* gaseous ReO2F2, name: difluorodioxorhenium: ωB97X-D3(BJ) distance between the central Re atom and a coordinating O atom 1.677 Å, distance between the central Re atom and a coordinating F atom 1.865 Å, fluorine–rhenium–fluorine angle 87 degrees, angle F-Re-O 113 degrees, oxygen–rhenium–oxygen angle 114 degrees
* gaseous ReOF2, name: difluorooxorhenium: ωB97X-D3(BJ) Re–O distance 1.646 Å, distance between the central Re atom and a coordinating F atom 1.845 Å, fluorine–rhenium–fluorine angle 118 degrees, angle F-Re-O 121 degrees
* gaseous ReO3I: PBE0-D3(BJ) distance from the central Re to the ligand O atom 1.687 Å, distance from the central Re to the ligand I atom 2.575 Å, IAO partial charge of the central Re atom 1.84 e, q_Bader(Re), central atom 2.60 e
* gaseous ReOF3⁺, doublet, cation of: trifluorooxorhenium: ωB97X-D3(BJ) Re–O distance 1.633 Å, shortest Re–F bond length (central atom to ligand) 1.794 Å, maximum Re–F distance (central atom to ligand) 1.802 Å, F-Re-F bond angle (min.) 94 degrees, maximum F-Re-F angle 113 degrees, narrowest F–Re–O angle 107 degrees